Calculations on interstitial hydrogen in amorphous InGaZnO4 quenched at 3 K/ps (168-atom cell, configuration 7) with r²SCAN + transition-state theory (remark: a learned potential made the glass; the activation energy is too high, to judge by measurements) yield a log10 of the defect's diffusivity in cm²/s (charge +1, at 100 °C) of -14.7, a log10 of the defect's diffusivity in cm²/s (charge +1, at 200 °C) of -11.8, a log10 of the defect's diffusivity in cm²/s (charge +1, at 300 °C) of -9.9 and a log10 of the defect's diffusivity in cm²/s (charge +1, at 400 °C) of -8.6.